Ru (P63/mmc), ordered alloy with Ge on 1 of 16 Ru sites, neutral Ru15Ge cell of symmetry P-6m2, in tension along [0001], other stresses relaxed by r2SCAN (remark: run without spin, though a magnetic state lies lower at the highest stress) => transverse strain perpendicular to the loading direction and to [2-1-10] at 1% tensile strain -0.3 %, transverse strain perpendicular to the loading direction and to [2-1-10] at 2.5% tensile strain -0.6 %, transverse strain perpendicular to the loading direction and to [2-1-10] at 5% tensile strain -1.1 %, transverse strain perpendicular to the loading direction and to [2-1-10] at 7.5% tensile strain -1.6 %, transverse strain perpendicular to the loading direction and to [2-1-10] at 8.8% tensile strain -1.8 %, transverse strain perpendicular to the loading direction and to [2-1-10] at 10% tensile strain -2.0 %